Calculated properties

When aluminium trichloride (space group C2/m, #12) (uniaxial ε_[010] = +1%, ε⊥ = 0) is calculated with PBEsol+D3, the computed band gap is 4.8 eV.